Calculated properties

A P-for-Se substitution (PSe) in K$_{2}$SnSeTe (No. 2) (site fraction 1/6) was studied in DFT-PBEsol (remark: doubtful), where its total spin moment per cell equals 0.288 Bohr magnetons and its maximum site-projected spin moment equals 0.022 Bohr magnetons.
The neutral Pd self-interstitial (Pd$_{i}$) in BaPdSn$_{3}$ (No. 107) (25-atom supercell) was studied in BEEF-vdW, where its density of states within about 0.4 eV of the Fermi energy equals 0.339 states/eV per atom.
Within optB88-vdW, a Hg-for-Ga substitution (HgGa) in LaPdGa (No. 187) (site fraction 1/12) (remark: doubtful: it includes the strain energy of another functional's geometry) is found to have an energy of substitution of 0.5 eV.
A Bi-for-Cd substitution (BiCd) (site 4 of 5) in Cd$_{5}$HgTe$_{6}$ (No. 1) (site fraction 1/10) was studied in MACE-MPA-0 (machine-learned potential), where its energy of substitution equals 1.5 eV.
Within DFT (LDA), the (001) surface of ZrBi (P213) (11.5 Å film) is found to have an E$_{vac}$ − E$_{F}$ of 4.3 eV.
Y$_{3}$IrNi$_{2}$Al$_{3}$ (No. 189) was studied in BLYP (remark: doubtful: it includes the strain energy of another functional's geometry), where its formation energy from the elements equals -0.8 eV per atom.
Ti$_{2}$WB$_{2}$ (100) (No. 127) (film 6.0 angstroms in thickness) was studied in TM, where its density of states within about 0.2 eV of the Fermi energy equals 0.691 states/eV per atom.
A neutral vacant Si site (VSi) (site 2 of 4) in Si$_{7}$C$_{3}$ (No. 119) (50-atom supercell) was studied in DFT-r2SCAN, where its density of states within about 0.4 eV of the Fermi energy equals 0.057 states/eV per atom.